With DFT-r2SCAN, we obtain for Rh [Fm-3m] (under a constant hydrostatic pressure of 8 GPa, in tension along [111], other stresses relaxed, stress and strain counted from the hydrostatic state) (remark: run without spin, though a magnetic state lies lower at the highest stress; past the first instability in r2SCAN) a [11̄0] lateral strain at a longitudinal tensile strain of 10% of -1.7 %, a [11̄0] lateral strain at a longitudinal tensile strain of 12.5% of -2.0 %, a [11̄0] lateral strain at a longitudinal tensile strain of 15% of -2.4 %, a [11̄0] lateral strain at a longitudinal tensile strain of 17.5% of -2.7 %, a [11̄0] lateral strain at a longitudinal tensile strain of 20% of -2.9 % and a [11̄0] lateral strain at a longitudinal tensile strain of 22.5% of -3.2 %. With DFT-r2SCAN, we obtain for NiAl (nickel monoaluminide) [Pm3̄m, #221] (under a constant hydrostatic pressure of 8 GPa, in tension along [100], other stresses relaxed, stress and strain counted from the hydrostatic state) a transverse strain perpendicular to the loading direction and to [010] at 1% tensile strain of -0.4 %, a transverse strain perpendicular to the loading direction and to [010] at 2.5% tensile strain of -1.0 %, a transverse strain perpendicular to the loading direction and to [010] at 5% tensile strain of -1.9 %, a transverse strain perpendicular to the loading direction and to [010] at 7.5% tensile strain of -2.9 %, a transverse strain perpendicular to the loading direction and to [010] at 10% tensile strain of -3.8 % and a transverse strain perpendicular to the loading direction and to [010] at 12.5% tensile strain of -4.7 %. Calculations on Al [Fm-3m] (in compression along [111], other stresses relaxed) with DFT-r2SCAN yield a transverse strain perpendicular to the loading direction and to [11̄0] at 12% compressive strain of 5.7 %. With DFT-r2SCAN, we obtain for TiSi₂ (titanium disilicide) [Fddd, #70] (C54 structure, axes b < a < c, in tension along [100], other stresses relaxed) a [010] lateral strain at a longitudinal tensile strain of 11.2% of -0.8 %, a [010] lateral strain at a longitudinal tensile strain of 11.6% of -0.9 %, a [010] lateral strain at a longitudinal tensile strain of 11.9% of -0.9 %, a [010] lateral strain at a longitudinal tensile strain of 12.2% of -1.0 % and a [010] lateral strain at a longitudinal tensile strain of 12.5% of -1.1 %. With DFT-r2SCAN, we obtain for Ir (iridium) [Fm3̄m, #225] (in compression along [110], other stresses relaxed) a transverse strain perpendicular to the loading direction and to [001] at 0.8% compressive strain of 0.1 %, a transverse strain perpendicular to the loading direction and to [001] at 2% compressive strain of 0.2 %, a transverse strain perpendicular to the loading direction and to [001] at 4% compressive strain of 0.4 %, a transverse strain perpendicular to the loading direction and to [001] at 6% compressive strain of 0.7 %, a transverse strain perpendicular to the loading direction and to [001] at 8% compressive strain of 0.9 % and a transverse strain perpendicular to the loading direction and to [001] at 10% compressive strain of 1.1 %. With DFT-r2SCAN, we obtain for Cu (copper) [Fm3̄m, #225] (in tension along [110], other stresses relaxed) a transverse strain perpendicular to the loading direction and to [001] at 1% tensile strain of 0.1 %, a transverse strain perpendicular to the loading direction and to [001] at 2.5% tensile strain of 0.4 %, a transverse strain perpendicular to the loading direction and to [001] at 5% tensile strain of 0.9 %, a transverse strain perpendicular to the loading direction and to [001] at 6.2% tensile strain of 1.2 %, a transverse strain perpendicular to the loading direction and to [001] at 7.5% tensile strain of 1.6 % and a transverse strain perpendicular to the loading direction and to [001] at 8.8% tensile strain of 2.0 %. With DFT-r2SCAN, we obtain for an ordered alloy with C substituting for 1 of 8 N atoms in AlN (aluminum nitride) [P6₃mc, #186] (wurtzite structure, neutral Al8N7C cell of symmetry Cm, in tension along [0001], other stresses relaxed) (remark: the cell distorts with no load, and only one orientation of that was followed; past the peak, where the crystal may have given way) a [112̄0] lateral strain at a longitudinal tensile strain of 3.4% of -1.6 %. With DFT-r2SCAN, we obtain for Si (silicon) [Fd3̄m, #227] (under a constant hydrostatic tension of 2 GPa, in tension along [100], other stresses relaxed, stress and strain counted from the hydrostatic state) a transverse strain perpendicular to the loading direction and to [010] at 1% tensile strain of -0.2 %, a transverse strain perpendicular to the loading direction and to [010] at 2.5% tensile strain of -0.6 %, a transverse strain perpendicular to the loading direction and to [010] at 5% tensile strain of -1.1 %, a transverse strain perpendicular to the loading direction and to [010] at 7.5% tensile strain of -1.5 %, a transverse strain perpendicular to the loading direction and to [010] at 10% tensile strain of -1.9 % and a transverse strain perpendicular to the loading direction and to [010] at 12.5% tensile strain of -2.2 %. Calculations on C (carbon) [Fd3̄m, #227] (in compression along [110], other stresses relaxed) with DFT-r2SCAN yield a transverse strain perpendicular to the loading direction and to [001] at 22.8% compressive strain of 2.1 %, a transverse strain perpendicular to the loading direction and to [001] at 24% compressive strain of 4.0 %, a transverse strain perpendicular to the loading direction and to [001] at 24.5% compressive strain of 4.6 %, a transverse strain perpendicular to the loading direction and to [001] at 25% compressive strain of 6.6 % and a transverse strain perpendicular to the loading direction and to [001] at 26% compressive strain of 14.4 %. Calculations on TiN (titanium nitride) [Fm3̄m, #225] (under a constant hydrostatic tension of 2 GPa, in tension along [100], other stresses relaxed, stress and strain counted from the hydrostatic state) with DFT-r2SCAN (remark: past the first instability in r2SCAN) yield a [010] lateral strain at a longitudinal tensile strain of 10% of -1.5 %, a [010] lateral strain at a longitudinal tensile strain of 12.5% of -1.8 %, a [010] lateral strain at a longitudinal tensile strain of 15% of -2.1 % and a [010] lateral strain at a longitudinal tensile strain of 17.5% of -2.4 %. Calculations on GaN [P63mc] (wurtzite structure, in tension along [2-1-10], other stresses relaxed) with DFT-r2SCAN yield a [0001] lateral strain at a longitudinal tensile strain of 1% of -0.2 %, a [0001] lateral strain at a longitudinal tensile strain of 2.5% of -0.4 %, a [0001] lateral strain at a longitudinal tensile strain of 5% of -0.9 %, a [0001] lateral strain at a longitudinal tensile strain of 7.5% of -1.3 %, a [0001] lateral strain at a longitudinal tensile strain of 10% of -1.7 % and a [0001] lateral strain at a longitudinal tensile strain of 12.5% of -2.2 %. Calculations on W (tungsten) [Im3̄m, #229] (under a constant hydrostatic tension of 2 GPa, in tension along [111], other stresses relaxed, stress and strain counted from the hydrostatic state) with DFT-r2SCAN yield a [11̄0] lateral strain at a longitudinal tensile strain of 15% of -3.9 %, a [11̄0] lateral strain at a longitudinal tensile strain of 17.5% of -4.4 %, a [11̄0] lateral strain at a longitudinal tensile strain of 20% of -4.8 %, a [11̄0] lateral strain at a longitudinal tensile strain of 22.5% of -5.3 %, a [11̄0] lateral strain at a longitudinal tensile strain of 25% of -5.8 % and a [11̄0] lateral strain at a longitudinal tensile strain of 27.5% of -6.4 %. Calculations on Si₃N₄ (silicon nitride) [P6₃/m, #176] (β-Si3N4-type structure, in compression along [0001], other stresses relaxed) with DFT-r2SCAN yield a transverse strain perpendicular to the loading direction and to [21̄1̄0] at 0.8% compressive strain of 0.1 %, a transverse strain perpendicular to the loading direction and to [21̄1̄0] at 2% compressive strain of 0.4 %, a transverse strain perpendicular to the loading direction and to [21̄1̄0] at 4% compressive strain of 0.7 %, a transverse strain perpendicular to the loading direction and to [21̄1̄0] at 6% compressive strain of 1.0 %, a transverse strain perpendicular to the loading direction and to [21̄1̄0] at 8% compressive strain of 1.4 % and a transverse strain perpendicular to the loading direction and to [21̄1̄0] at 10% compressive strain of 1.7 %. With DFT-r2SCAN, we obtain for Ru [P63/mmc] (under a constant hydrostatic tension of 2 GPa, in tension along [2-1-10], other stresses relaxed, stress and strain counted from the hydrostatic state) a [0001] lateral strain at a longitudinal tensile strain of 13.8% of -3.3 % and a [0001] lateral strain at a longitudinal tensile strain of 15% of -3.7 %. With DFT-r2SCAN, we obtain for BaTiO₃ (barium titanate) [P4mm, #99] (tetragonal perovskite structure, in tension along [001], other stresses relaxed) (remark: in r2SCAN the structure is unstable, or nearly so, even before it's strained; the structure may change to another form before the highest stress) a transverse strain perpendicular to the loading direction and to [100] at 42.5% tensile strain of -7.1 %, a transverse strain perpendicular to the loading direction and to [100] at 45% tensile strain of -7.3 %, a transverse strain perpendicular to the loading direction and to [100] at 47.5% tensile strain of -7.4 %, a transverse strain perpendicular to the loading direction and to [100] at 50% tensile strain of -7.5 %, a transverse strain perpendicular to the loading direction and to [100] at 52.5% tensile strain of -7.3 % and a transverse strain perpendicular to the loading direction and to [100] at 53.6% tensile strain of -7.2 %. With DFT-r2SCAN, we obtain for SrTiO₃ (strontium titanate) [Pm3̄m, #221] (cubic perovskite structure, in tension along [100], other stresses relaxed) (remark: in r2SCAN the structure is unstable, or nearly so, even before it's strained) a transverse strain perpendicular to the loading direction and to [010] at 15% tensile strain of -2.6 %, a transverse strain perpendicular to the loading direction and to [010] at 17.5% tensile strain of -2.9 %, a transverse strain perpendicular to the loading direction and to [010] at 20% tensile strain of -3.2 %, a transverse strain perpendicular to the loading direction and to [010] at 22.5% tensile strain of -3.4 %, a transverse strain perpendicular to the loading direction and to [010] at 25% tensile strain of -3.6 % and a transverse strain perpendicular to the loading direction and to [010] at 27.5% tensile strain of -3.8 %.